HfO2/SiO2 on s-Si0.75Ge0.25(001) (pseudomorphic to Si), Ge atom (bonded to 3 Si at 2.40 to 2.48 Å; 2.0 Å from the defect's centre; 7.4 Å into the Si0.75Ge0.25 from the Si0.75Ge0.25/SiO2 interface at the channel's lower face) at a Si vacancy (charge -1; spin moment 1 μB; 7.3 Å into the Si0.75Ge0.25 from the Si0.75Ge0.25/SiO2 interface at the channel's upper face) in a stack / HSE06 (remark: one small model of the interface; the alloy is an ordered stand-in) / intrinsic-atomic-orbital (IAO) charge of Ge (ground state) -0.23 e
amorphous In-Ga-Zn oxide (In:Ga:Zn = 1:2:1), O atom (bonded to 1 In and 2 Ga at 1.84 to 2.27 Å), defect-free, quenched sample 5 / HSE06 on r²SCAN geometries (remark: such values missed their lab check; a learned potential made the glass) / quadrupole coupling C_Q of ¹⁷O -3.94 MHz